First-principles data

Ir$_{4}$ZnAl$_{3}$ (space group Pmmm) by DFT (r2SCAN) → formation energy -0.9 eV per atom
ScTa$_{3}$O$_{9}$ (space group Pmc2$_{1}$) by derived from HSE06, and from the study of self-trapping (r2SCAN, with the carrier's self-interaction removed), with any spin-orbit correction → theoretical band gap, with any spin-orbit shift, less the depth of the self-trapped hole's level 3.01 eV
TlHgF$_{3}$ (space group Pnma) by hybrid DFT (HSE06) → net magnetic moment 0.0 μB per atom
BaPdSi (space group P2$_{1}$3) by DFT (PBEsol) → formation energy -0.8 eV per atom